Within DFT-r2SCAN, TlAuSe (Cmcm) (at the lattice parameters of KAuSe) (remark: doubtful) is found to have a hole mass (harmonic mean over directions) of 0.591 m_e.
Ga2BPAs2 (Imm2) (+3% biaxial strain in the (001) plane) was studied in DFT (LDA) (remark: doubtful: the gap is so narrow that the bands may be inverted), where its hole mass (harmonic mean over directions) equals 0.167 m_e.
Within r²SCAN+D3(BJ), YHBrI (P3̄m1) is found to have a hole mass (harmonic mean over directions) of 1.070 m_e, a shear modulus (Hill average) of 16.64 GPa, a Young's modulus (Hill average) of 41.51 GPa, an elastic constant C11 of 93.67 GPa and an elastic constant C12 of 22.93 GPa.
Within vdW-DF2, BiSbTe (Pnma) is found to have a hole mass (harmonic mean over directions) of 0.204 m_e, a shear modulus (Hill average) of 8.62 GPa, a Young's modulus (Hill average) of 22.03 GPa, a Poisson's ratio (Hill average) of 0.277 and a longitudinal speed of sound in a polycrystal of 2.102 km/s.
Within DFT-PBEsol, Ga₄Al₂AsSb₅ (C2) ((001) biaxial strain, ε = +0.5%) is found to have a hole mass (harmonic mean over directions) of 0.071 m_e, an energy relative to the unstrained cell of 0.361 meV/atom and a mean in-plane stress, positive in tension of 0.510 GPa.
Li₂CrBr₄ (C2/m) ((010) biaxial strain, ε = +1.6%) was studied in DFT-HSE06, where its hole mass (harmonic mean over directions) equals 2.709 m_e, its largest spin moment on one atom equals 3.742 μB, its energy relative to the unstrained cell equals 1.087 meV/atom and its mean in-plane stress, positive in tension equals 0.460 GPa.
SrCuSF (P4/nmm) (-3.6% strain along the [001] axis, no transverse cell relaxation) was studied in DFT-PBEsol (remark: doubtful), where its hole mass (harmonic mean over directions) equals 0.852 m_e.
chlorine (Pbca) was studied in r²SCAN+D3(BJ), where its hole mass (harmonic mean over directions) equals 2.646 m_e.